Calculations on a Cr substitutional on Ti (12-fold site) in tetragonal Ti5Te4 in I4/m (1 in 15) with r2SCAN yield a ΔE_sub of 1.33 eV.

With HSE06, we obtain for a Pb substitutional on Sc (site 3 of 3) in monoclinic Al3InSc3N7 in Cm (1 in 9) (remark: doubtful: it includes the strain energy of another functional's geometry) a ΔE_sub of 8.44 eV.

Calculations on a Mg substitutional on Mo (12-fold site) in tetragonal Mo3B2 in P4/mbm (1 in 18) with PBEsol (remark: doubtful) yield a ΔE_sub of 0.42 eV.

Calculations on a Ge substitutional on Bi in monoclinic LaGaSbBi in P2_1 (1 in 8) with HSE06 (remark: doubtful: it includes the strain energy of another functional's geometry) yield a ΔE_sub of 0.73 eV.

Calculations on a N substitutional on O (site 3 of 3) in monoclinic Pb2RuLiO6 in P2_1/c (1 in 24) with HSE06 (remark: doubtful: it includes the strain energy of another functional's geometry) yield a ΔE_sub of 3.24 eV.

Calculations on Cu substituting for Ag in Y2Pd5Ag in I4/mmm (1 in 4) with N12 (remark: doubtful: it includes the strain energy of another functional's geometry) yield a ΔE_sub of 0.08 eV.

With SevenNet-l3i5 (machine-learned potential), we obtain for a Bi substitutional on As in tetragonal Pd2CaPAs in I4mm (1 in 9) a ΔE_sub of 0.92 eV.

Calculations on a Zr substitutional on Ti (next to 4 Co, 6 Ti and 4 W) in tetragonal Co3WTi4 in P4/mmm (1 in 16) with r2SCAN+SOC (remark: doubtful: it includes the strain energy of another functional's geometry) yield a ΔE_sub of 0.68 eV.